Simulation summary

| formula | space group | method | remark | electron effective mass m* [m_e] |
|---|---|---|---|---|
| tetragonal AlGaPSb | P-4m2, #115 | DFT (PBEsol) | - | 0.09 |
| rhombohedral HgMgS2 | R3m, #160 | GLLB-SC | - | 0.16 |
| orthorhombic HgLiCsTe2 | Cmme, #67 | rev-vdW-DF2 | doubtful | 0.32 |
| cubic InPtHfLi | F-43m, #216 | r2SCAN meta-GGA | - | 1.26 |
| monoclinic La4Se5S | Pm, #6 | AM05 | - | 0.53 |
| KCa4Sb3 | P4/mmm | HSE06 hybrid DFT | - | 0.46 |
| NaFeO6Br | P312 | r2SCAN meta-GGA | doubtful | 3.42 |
| tetragonal ScBaSiF | P4/nmm, #129 | BLYP | - | 2.38 |